We ran r2SCAN+rVV10 on the (001) surface of α-Sr2VO4 (I4/mmm) (18.9 Å film) and found that its DOS near EF (about ±0.2 eV) is 0.322 states/eV per atom, its spin polarisation near the Fermi level is 98.07 % and its largest on-site spin moment is 1.016 μ_B.
When Rb3CuO2 (P21/c) is calculated with HSE06 hybrid DFT, the calculated widest band gap in the vicinity of the Fermi level is 3.170 eV and the calculated electronic gap between occupied and empty levels is 3.170 eV.
We ran DFT (PBEsol) on a FeB-type YNi(001) slab (8.1 Å film) and found that its work function Φ is 3.2 eV.
We ran DFT (PBEsol) on a P substitutional on As (P_As) in In2GaAsSb2 (Pmn21) (1 in 4) and found that its cell length a is 4.394 Å, its lattice constant b is 13.21 Å, its lattice constant c is 6.218 Å, its average bond length at the dopant site (4 nearest neighbors) is 2.542 Å and its volume change per atom is -0.871 %.
We ran SevenNet-l3i5 (machine-learned potential) on an O substitutional on N (O_N) (site 2 of 4) in YSc4GaN6 (P2/m) (1 in 12) and found that its substitutional energy is -3.3 eV.
When bcc antimony is calculated with revPBE (remark: doubtful), the DOS near EF (about ±0.4 eV) is 0.625 states/eV per atom.
When a two-dimensional (2D) nanosheet of In2TeSe (Cm) (1 layer) is calculated with PBEsol+D3, the electron effective mass m* is 0.17 m_e.
We ran vdW-DF-cx on HfO2 (Pbca) and found that its calculated band-gap energy is 3.9 eV. In experiments on HfO2 (phase not stated), the band gap is 6.0 eV (gate dielectric).
We ran DFT-LDA on Li3Cl2Br (P3m1) and found that its calculated widest band gap in the vicinity of the Fermi level is 4.657 eV and its calculated electronic gap between occupied and empty levels is 4.657 eV.
When the (10-10) surface of wurtzite InN (P63mc) (15.3 Å film) is calculated with HSEsol, the valence band maximum below the vacuum level is 5.7 eV.
We ran HSE06 hybrid DFT on the (001) surface of GeSiO4 (P-421m) (5.6 Å film) and found that its calculated min. direct gap is 5.045 eV.
When HfZrTi2O8 (C222) is calculated with DFT (PBEsol), the crystal density is 5.389 g/cm^3, the mean NN distance is 1.979 Å, the cell length a is 5.491 Å, the lattice constant b is 10.09 Å, the lattice constant c is 5.492 Å and the average distance d_avg from Ti to the 6 nearest atoms is 1.973 Å.
When a Cd3S2Se(11-20) slab (P3m1) (6.4 Å film) is calculated with DFT-LDA, the calculated min. direct gap is 1.506 eV.
We ran PBE+D3 on Mg2CdHg2S5 (I-4m2) and found that its elastic constant C13 is 54.14 GPa, its elastic constant C33 is 64.67 GPa, its elastic constant C44 is 21.49 GPa, its ν_VRH is 0.389, its polycrystalline longitudinal sound velocity is 4.005 km/s and its polycrystalline transverse sound velocity is 1.710 km/s.
When a GaAl2P3(11-20) slab (P3m1) (3.9 Å film) is calculated with HSE06@PBE, the calculated band-gap energy is 2.9 eV.
When a sheet of HfSTe (P3m1) (4 layers) is calculated with rVV10 (remark: doubtful), the work function Φ is 4.9 eV.
We ran SevenNet-0+D3(BJ) (machine-learned potential) on Ga3Al2InN6 (P31m) and found that its atomic volume is 12 Å³/atom.
When Bi substituting for Sn in SnSiGe2 (P3m1) (1 in 9) is calculated with DFT (PBEsol), the cell length a is 4.130 Å, the lattice constant c is 6.810 Å, the average bond length at the dopant site (4 nearest neighbors) is 2.688 Å and the volume change per atom is 0.885 %.
We ran DFT (PBE) on a Ga5P2As2Sb(11-20) slab (R3m) (6.1 Å film) and found that its EA is 4.7 eV.
When ThCr2Si2-type BaPd2As2 is calculated with DFT (PBEsol), the DOS near EF (about ±0.4 eV) is 0.474 states/eV per atom.
We ran DFT (PBE) on a TiTaCN(11-20) slab (R3m) (7.7 Å film) and found that its work function Φ is 3.6 eV.
We ran DFT (PBEsol) on a rock salt hafnium nitride(001) slab (11.2 Å film) and found that its work function Φ is 2.3 eV. When HfN (Fm-3m) is measured, the work function is 3.7 eV.
When WReS3Te (P21/m) is calculated with rVV10, the calculated band-gap energy is 0.0 eV.
When the (11-20) surface of WC-type TaC (P-6m2) (6.0 Å film) is calculated with DFT (PBEsol), the DOS near EF (about ±0.2 eV) is 0.481 states/eV per atom.
We ran DFT (PBE) on monoclinic nickel tungstate and found that its shortest interatomic contact is 1.819 Å.
When K2PdH4 (I4/mmm) is calculated with DFT (PBEsol), the cell length a is 3.763 Å and the lattice constant c is 17.97 Å.
We ran SevenNet-0 (machine-learned potential) on Sc3AlIn2N6 (Cm) and found that its highest phonon frequency at q = 0 for the cell used in the calculation is 647.3 cm⁻¹ and its energy relative to the composition-weighted average of ScInN2 and ScAlN2 in their Cm forms is 29.45 meV atom⁻¹.
We ran r2SCAN+D3(BJ) on a neutral missing Se atom (v_Se) (site 3 of 4) in WSSe (Pm) (24-atom cell) and found that its average outward relaxation of the first-neighbor shell around the defect is -0.073 Å and its largest displacement magnitude among host-lattice atoms is 0.092 Å.
When a fcc nickel hydride(110) slab (3.9 Å film) is calculated with r2SCAN meta-GGA, the work function Φ is 4.4 eV.
We ran r2SCAN meta-GGA on a Ge substitutional on In (Ge_In) in corundum-type indium oxide (1 in 16) and found that its calculated widest band gap in the vicinity of the Fermi level is 1.754 eV and its calculated electronic gap between occupied and empty levels is 0.000 eV. Measurements on undoped In2O3 (corundum type, R-3c) find a band gap of 3.0 eV (approximate).
When the neutral N interstitial (N_i) in Nb2CrB2 (P4/mbm) (30-atom cell, from the pure elements) is calculated with PET-OMat-S (machine-learned potential), the ΔEf is -0.8 eV.
When the (010) surface of MgCdZn2O4 (Cm) (5.0 Å film) is calculated with DFT (PBEsol), the valence band maximum below the vacuum level is 5.7 eV.